First-principles data

## gaseous SnHBr3, name: tribromohydridotin
binary-encounter-Bethe (BEB) theory on G0W0 levels//ωB97X-D3(BJ) results
remark: not checked against measurements
total electron-impact ionization cross section at 12 eV: 0.642 Å²
total electron-impact ionization cross section at 15 eV: 3.58 Å²
total electron-impact ionization cross section at 20 eV: 8.06 Å²
total electron-impact ionization cross section at 30 eV: 13.3 Å²
total electron-impact ionization cross section at 50 eV: 16.6 Å²
total electron-impact ionization cross section at 70 eV: 16.6 Å²

## HBr on clean monoclinic WO3(001), non-dissociative adsorption, θ = 0.92 nm⁻²
r2SCAN+rVV10 results
remark: at best metastable, as a reacted form is lower in r2SCAN+rVV10
net Bader charge on the adsorbate: 0.06 e
vacuum level shift on adsorption: -0.11 eV

## reaction MoH2Cp2* → MoHCp2* + H* on Mo(110) precovered with 11.4 H per nm², surface cell area 1.75 nm²
harmonic transition-state theory on RPBE//rev-vdW-DF2 results
remark: an adsorbate's ring lies on the surface, and has nearly left its metal; an adsorbed state may be short-lived; may be too fast, as any rise to the separated fragments isn't counted
log10 of the forward rate constant in s⁻¹ (200 °C): 11.9
log10 of the forward rate constant in s⁻¹ (300 °C): 12.2
log10 of the forward rate constant in s⁻¹ (400 °C): 12.3

## amorphous In-Ga-Zn-O (In:Ga:Zn = 10:1:1), metal atom (of those within 4 Å) whose 1s level changes most at an O vacancy (charge +2)
r2SCAN ΔSCF results
remark: not checked against measurements; a learned potential made the glass; without the cell's charged background, about 0.2 eV higher per unit of positive charge; some sites aren't minima in HSE06; some sites include a lasting rearrangement of the glass
core-level In 3d binding-energy shift (relative to its element's mean in the defect-free film, mean over 26 sites where that is In): 0.35 eV
core-level In 3d binding-energy shift (relative to its element's mean in the defect-free film, lowest of 26 sites where that is In): -0.19 eV
core-level In 3d binding-energy shift (relative to its element's mean in the defect-free film, highest of 26 sites where that is In): 0.96 eV
core-level In 3d binding-energy shift (relative to its element's mean in the defect-free film, mean over the 5 sites where it's bonded to 4 O): 0.54 eV
core-level In 3d binding-energy shift (relative to its element's mean in the defect-free film, mean over the 19 sites where it's bonded to 5 O): 0.29 eV
core-level Zn 2p binding-energy shift (relative to its element's mean in the defect-free film, mean over 5 sites where that is Zn): 0.37 eV

## Si(100)-(2×1), with one NH2 and one H on each dimer, and every NH2 on the same side of the row, band of the Si-N stretch of NH2 bonded to Si (3 modes per cell) at the reacting site before the step N-H* + SiMe3(NMe2) → N-SiMe3* + HNMe2, 1.2 nm² cell
GGA-PBEsol results
mean length of the stretching bonds: 1.751 Å

## monoclinic ZrO2 [P21/c], Nb on Zr's site next to Si on Zr's site, charge 0, spin 1/2, about C1 symmetry, nucleus: O with 1 Si at 1.68 Å, 2 Zr at 2.36 to 2.82 Å and 1 Nb at 2.51 Å, 2.51 Å from the atom with the most spin
r2SCAN on HSE06 geometries results
remark: in a test radical the isotropic part was over 25% off the all-electron value
isotropic ¹⁷O hyperfine coupling a: -4.73 MHz
axial ¹⁷O hyperfine coupling b (A∥ = a + 2b): -1.51 MHz

## In-Ga-O in the amorphous phase (In:Ga at. ratio 3:1), O atom (neighbours Ga at 1.95 Å (which has 6 O), In at 2.00 Å (4 O), In at 2.08 Å (5 O)), pristine, quenched model 5, 1 eV broadening, energies calibrated against the measured ZnO peak
LAK with a full core hole on r2SCAN geometries results
remark: not checked against measurements; a learned potential made the glass
peak cross-section of the O K-edge absorption (1st of 5 peaks): 0.60 Mb
peak cross-section of the O K-edge absorption (2nd of 5 peaks): 0.84 Mb
peak cross-section of the O K-edge absorption (3rd of 5 peaks): 0.58 Mb
peak cross-section of the O K-edge absorption (4th of 5 peaks): 0.62 Mb
peak cross-section of the O K-edge absorption (5th of 5 peaks): 0.44 Mb

## 4H-SiC [P63mc], vanadium (V, which isn't a vacancy) on Si's site next to a vacancy of C, on the hexagonal site of C and the hexagonal site of Si, net spin 1 μB at charge 0 and 0 μB at charge -1
r²SCAN results
remark: the spin is unsure; such values missed their lab check
emission width at 0 K (electron capture at charge 0): 0.40 eV
emission width at 0 K (hole capture at charge -1): 0.36 eV